amorphous InGaZnO4, O atom (neighbours Ga at 1.82 Å (which has 4 O), Zn at 1.93 Å (4 O), In at 2.11 Å (5 O)), defect-free, quenched sample 4, 1 eV broadening, energy scale calibrated to ZnO's measured peak; r2SCAN with a full core hole (remark: not checked against measurements; a learned potential made the glass); cross section at the 1st of 3 maxima in the O K-edge NEXAFS spectrum: 1.05 Mb; cross section at the 2nd of 3 maxima in the O K-edge NEXAFS: 0.40 Mb; oxygen K-edge X-ray absorption cross section at peak 3 of 3: 0.44 Mb